Simulation summary

Within r2SCAN+rVV10, the reaction phenol → C6H5O* + H* (by C-H scission) on pristine Cu(111) (0.88 nm² cell) is found to have a transition-state Bader charge of the reacting Cu atom of 0.17 e, a transition-state Bader charge of the reacting C atom of -0.19 e and a transition-state Bader charge of the reacting H atom of -0.09 e.